| Compound | System | Functional | Remark | Effective coordination number in cation layer 7 (counted from the face with the higher vacuum level) | Effective coordination number in cation layer 8 (counted from the face with the higher vacuum level) |
|---|---|---|---|---|---|
| a free-standing (110) film of 8 cation layers cut from monoclinic (P21/c) Hf0.5Zr0.5O2 | Hf and Zr in alternate planes, with 3 NH3 taken up on each face per 38 Å² cell | r2SCAN+rVV10 | not checked against measurements; some molecules are loosely bound and turn easily; sensitive to the arrangement of H | 6.8 | 6.3 |